Calculated properties

PBEsol (partly with r2SCAN force constants) + T-matrix and Boltzmann transport predicts that a Ga atom occupying a Si lattice site in 4H-SiC (4H, hex. Si site, net charge -1, 1E+20 defects/cc, excl. free-carrier scattering, orientation avg.) (remark: the same calculation in r2SCAN missed its lab check on dopants that give free carriers; the defect's scattering is probably a little low; from a small supercell, whose images affect the defect strongly) has a k_L (T = 200 K) of 354 W/(m·K), a k_L (T = 400 K) of 147 W/(m·K) and a k_L (T = 600 K) of 98.0 W/(m·K).